DFT results

Si vacancy with 2 N in place of 2 C beside it near the interface of SiO2 on the polar faces of 4H-SiC, at a depth of 3.2 Å in 4H-SiC, measured from interface 1 between its Si face (0001) and SiO2; r2SCAN meta-GGA (remark: one site in one model; a broken-symmetry spin state; the same calculation in HSE06 missed its lab check); transition level above valence band of 4H-SiC (0/-1) 1.01 eV